First-principles data

Task: estimate the r²SCAN result for Y₂AuO₄ (No. 139).
Answer: Im ε_inter at ħω = 3 eV 0.13 and Im ε_inter at ħω = 5 eV 1.8

Task: estimate the r²SCAN result for BaScZn₁₀ (No. 47).
Answer: Im ε_inter at ħω = 0.5 eV 68, Im ε_inter at ħω = 0.75 eV 36, Im ε_inter at ħω = 1 eV 28, Im ε_inter at ħω = 1.25 eV 28, Im ε_inter at ħω = 1.5 eV 34 and Im ε_inter at ħω = 2 eV 27

Task: estimate the r²SCAN result for YPd7Zn5 (Imm2).
Answer: Im ε_inter at ħω = 0.5 eV 130, Im ε_inter at ħω = 0.75 eV 59, Im ε_inter at ħω = 1 eV 39, Im ε_inter at ħω = 1.25 eV 26, Im ε_inter at ħω = 1.5 eV 21 and Im ε_inter at ħω = 2 eV 17

Task: estimate the r²SCAN result for NiRh (C2/m).
Answer: Im ε_inter at ħω = 3 eV 14 and Im ε_inter at ħω = 5 eV 5.0

Task: estimate the r²SCAN result for Sc₃HfGeSi₇ (No. 25).
Answer: Im ε_inter at ħω = 3 eV 18 and Im ε_inter at ħω = 5 eV 13

Q: What does r²SCAN give for Ba2Au4Zn3Sn (P-4m2)?
A: The Im ε_inter at ħω = 0.5 eV is 79, the Im ε_inter at ħω = 0.75 eV is 57, the Im ε_inter at ħω = 1 eV is 46, the Im ε_inter at ħω = 1.25 eV is 31, the Im ε_inter at ħω = 1.5 eV is 24 and the Im ε_inter at ħω = 2 eV is 21.

Q: What does r²SCAN give for Pt2AuGa2 (P4/mbm)?
A: The Im ε_inter at ħω = 3 eV is 13 and the Im ε_inter at ħω = 5 eV is 8.0.

Task: estimate the r²SCAN result for CaHfPd₂ (No. 123).
Answer: Im ε_inter at ħω = 3 eV 6.4 and Im ε_inter at ħω = 5 eV 11